DFT results

Calculations on the decomposition of the HI adsorbate to H and I adatoms on mixed Ni/Si-terminated NiSi(111) with rev-vdW-DF2 (remark: the saddle is mainly another motion than the bond's breaking) yield a I-H distance in the transition state (breaking bond) of 1.64 Å, a magnitude of the transition state's imaginary frequency (rigid slab) of 121 cm-1, a net Bader charge on the adsorbate in the transition state of 0.07 e and a zero-point correction to the forward barrier of -0.01 eV. With rev-vdW-DF2, we obtain for the decomposition of the HI adsorbate to H and I adatoms on mixed Al/Sc-terminated Al3Sc(111) (remark: the saddle is mainly another motion than the bond's breaking) a I-H distance in the transition state (breaking bond) of 1.65 Å, a magnitude of the transition state's imaginary frequency (rigid slab) of 395 cm-1, a net Bader charge on the adsorbate in the transition state of -0.05 e and a zero-point correction to the forward barrier of -0.02 eV.